Calculated properties

[r2SCAN+rVV10] AlI2Cl5 in Pmn21, (001) surface: E_surf = 0.06 J/m2